Computed values

We ran HSE06 ΔSCF on r2SCAN+rVV10 geometries on a surface Si atom (bonded to 3 N, and to C of the adsorbate; 0.3 Å below the adsorbate-free surface's top heavy atom) beside intact adsorbed CO on bare β-Si₃N₄ (0001) surface (0.67 nm⁻² coverage) (remark: its lab check passed, but had no case like this; the surface is metastable, as it has a lower form) and found that its silicon 2p3/2 ionisation energy referred to the adsorbate-free surface's vacuum level after calibration against a single measured line is 107.21 eV and its Si 2p3/2 core-level shift with respect to the substrate line is 0.39 eV.
We ran r2SCAN+rVV10 on the reaction HfCpCl3 → Hf(C5H5)Cl2* + Cl* (HfCpCl3 = trichloro(cyclopentadienyl)hafnium) at a full inhibitor layer of acetic acid (bound by AcOH → C2H3O2* + ½ H2; 7.4 per nm²), less one molecule per cell, on bare W(110) surface (1.48 nm² supercell) (remark: its electronic state is in doubt; the inhibitors move aside, over an unknown barrier) and found that its Bader partial charge on the reacting W atom in the transition-state structure is 0.30 e, its Bader partial charge on the reacting Hf atom in the transition-state structure is 1.95 e and its Bader partial charge on the reacting Cl atom in the transition-state structure is -0.62 e.
We ran rev-vdW-DF2 on Al(C₂H₅)Cl/Al₃Ta(110) (Al-terminated) and found that its sum of net atomic Bader charges over the adsorbate is -0.32 e, its work function shift on adsorption at 1 adsorbate per 1.4 nm² is 0.05 eV and its top harmonic vibrational frequency of the adsorbed species is 2979 cm^-1.
When Heusler Cu₂TiAl is calculated with GGA-PBEsol (remark: not checked against measurements), the ρ₀λ figure of merit in the constant-mean-free-path approximation is 11.4 ×10⁻¹⁶ Ω m².